| crystal | symmetry | system | method | remark | result |
|---|---|---|---|---|---|
| thallium ruthenium oxide TlRuO$_4$ | P1 | - | r2SCAN meta-GGA | - | energy of formation -0.92 eV/atom |
| Nb-Al-Sn compound Nb$_{15}$Al$_3$Sn$_2$ | P4$_2$/m | (001) slab | r2SCAN meta-GGA | - | surface energy 2.17 J/m2 |
| Cr$_2$Se$_2$S | P2$_1$/m | - | r2SCAN+rVV10 | - | density 5.11 g/cm³; energy above competing phases -1 meV/atom; cohesive energy 4.11 eV/atom |
| magnesium molybdenum oxide Mg$_6$Mo$_2$O$_9$ | C2/m | - | r2SCAN+U | - | energy of formation -2.69 eV/atom |
| Mo7ReSi16 | P4/mmm | - | DFT (PBEsol) | - | energy of formation -0.58 eV/atom |
| hafnium titanium oxide HfTi$_2$O$_5$ | Cmcm | - | HSE06 hybrid DFT | - | net moment 0.00 μB/atom |
| Nb2Tc | I4/mmm | (105) surface | r2SCAN meta-GGA | - | work function 4.12 eV |
| Rh$_2$GeS$_5$ | C2 | - | r2SCAN+rVV10 | - | energy of formation -0.52 eV/atom |
| Tl4Ag2Hg5Te8 | P-1 | - | a fit to the RPA's screening (on r2SCAN's bands) | - | inverse range of the screening 1.17 Å⁻¹ |
| calcium iron oxide Ca$_5$Fe$_6$O$_{14}$ | Cm | (110) slab | r2SCAN meta-GGA | may be polar | surface energy 1.04 J/m2 |
| CuGaMoO5 | P4/nmm | - | r2SCAN meta-GGA | - | calculated band gap 0.72 eV |
| Cs$_4$NaPbNS$_3$ | C2/m | - | r2SCAN meta-GGA | - | energy of formation -0.92 eV/atom |
| NaLuZnWO$_6$ | P2$_1$ | - | r2SCANh | - | calculated least direct gap 4.63 eV; calculated band gap with spin-orbit coupling 4.44 eV; density 8.03 g/cm³; energy above competing phases 26 meV/atom |
| arsenopyrite-type FeAsTe | - | - | r2SCAN meta-GGA | - | net moment 0.00 μB/atom |
| lead tin sulfide PbSnS$_2$ | R$\bar{3}$m | (21$\bar{3}$4) slab | r2SCAN+rVV10 | - | surface energy 0.38 J/m2 |
| CaPdSn | Pnma | - | r2SCAN meta-GGA | - | energy of formation -0.84 eV/atom |
| Mg4TaN4 | C2/m | - | r2SCAN meta-GGA | - | volume 12.0 Å³/atom |
| iron nickel antimonide Fe$_3$Ni$_3$Sb$_4$ | Cm | - | r2SCAN+rVV10 | - | energy of formation -0.15 eV/atom |
| calcium manganese fluoride CaMn$_2$F$_6$ | Ccce | - | r2SCAN+U | - | volume 12.5 Å³/atom |
| strontium ruthenium antimonide Sr$_3$RuSb$_3$ | P1 | - | r2SCAN meta-GGA | - | volume 31.8 Å³/atom |
| manganese vanadium fluoride MnVF$_4$ | Cmmm | - | r2SCAN+U | - | shear modulus 30 GPa; Young's modulus 83 GPa |
| La-Au compound La$_3$Au$_4$ | R$\bar{3}$ | - | r2SCAN meta-GGA | - | bulk modulus 75 GPa |
| calcium silver copper chloride CaAgCuCl$_4$ | Pnma | - | r2SCAN meta-GGA | - | volume 24.1 Å³/atom |
| scandium hafnium hydride Sc$_3$HfH$_8$ | Cmmm | - | r2SCAN meta-GGA | - | bulk modulus 114 GPa |
| Ni6Pd8In | Fmmm | double counting: fixed, kelvin: 600 | PBEsol+DMFT at 600 K with a fixed double counting | - | magnetic ions' share of the states at the poorer edge of the gap by DMFT, taken as 0 if there is no gap or a wide band sets it 0.00 % |
| SnSF$_2$ | P4/nmm | - | r2SCAN meta-GGA | - | net moment 0.00 μB/atom |
| gallium oxide Ga$_3$O$_4$ | C2/m | - | r2SCAN meta-GGA | - | energy of formation -1.96 eV/atom |
| manganese palladium hydride MnPd$_4$H | Amm2 | - | r2SCAN meta-GGA | - | density 10.35 g/cm³; energy above competing phases -3 meV/atom; cohesive energy 3.95 eV/atom; states at Fermi level 0.44 per eV per atom |
| iron scandium iridium oxide Fe$_2$ScIrO$_6$ | P$\bar{3}$m1 | - | r2SCAN, by a search for non-collinear orders | - | net moment with spins free to turn 0.00 μB per formula unit |
| strontium aluminum tungsten nitride Sr$_3$AlWN$_5$ | P$\bar{1}$ | - | r2SCAN meta-GGA | - | volume 16.4 Å³/atom |
| Ga2ReN3 | Pmc21 | - | r2SCAN meta-GGA | - | volume 11.3 Å³/atom |
| Mo$_2$(BO$_3$)F$_3$ | R32 | - | r2SCAN meta-GGA | - | net moment 0.00 μB/atom |